Compound & Space group & Theory & Result \\
\hline
orthorhombic MnTi$_{8}$Ge$_{2}$ & Immm & r²SCAN & Ti-3d N(E$_{F}$) per eV per Ti atom 0.75; Mn-3d N(E$_{F}$) per eV per Mn atom 0.38; Ge-4s N(E$_{F}$) per eV per Ge atom 0.008; Ge-4p N(E$_{F}$) per eV per Ge atom 0.11 \\
C8H8CoN4O2S2 & P21/c & r2SCAN+rVV10 & G-modulus 6.1 GPa; Young's modulus E 16.6 GPa; Poisson's ratio σ 0.37; density 1.92 g/cm3; hydrostatic bulk modulus 17.2 GPa; universal anisotropic index 18 \\
hexagonal Zn$_{2}$Ag$_{3}$La & P6/mmm & r²SCAN & bulk modulus B$_{0}$ 84 GPa \\
rhombohedral ZnTiMoP$_{3}$O$_{12}$ & R3c & HSE06 & calculated E$_{g}$^dir 1.51 eV \\
tetragonal Al$_{4}$Ga$_{4}$Zn & I4/mmm & r²SCAN & spectral reflectance R(λ) at 450 nm 92 %; spectral reflectance R(λ) at 550 nm 92 %; spectral reflectance R(λ) at 633 nm 92 %; spectral reflectance R(λ) at 650 nm 92 % \\
monoclinic AlBa$_{2}$GeP & P2$_{1}$/m & r2SCAN+rVV10 & elastic modulus c$_{46}$ -2.6 GPa \\
tetragonal Ga$_{2}$CuY$_{2}$ & P4/mbm & r²SCAN & real part ε$_{1}$ of the complex permittivity for 633 nm light -4.6; ε″(633 nm) 15 \\
Ta2VRh & P4/mmm & r²SCAN & average partial charge on tantalum by Bader partitioning 0.48 e; average partial charge on vanadium by Bader partitioning 0.35 e; average partial charge on rhodium by Bader partitioning -1.31 e \\